r2SCAN+rVV10 run on Ag2CdGeTe2Se2 (space group C2) finished: valence-band separation Ev1 − Ev2 = 0.03 eV
r2SCAN+rVV10 run on C8H14N2O5 (space group Cc) finished: valence-band separation Ev1 − Ev2 = 0.15 eV